DFT results

Crystal; Symmetry; Functional; Energy of mixing from In2Ga3As4Sb and In2Al3As4Sb in the Cm structure [meV/atom]
In₂AlGa₂As₄Sb; Cm; DFT (PBEsol); 0.230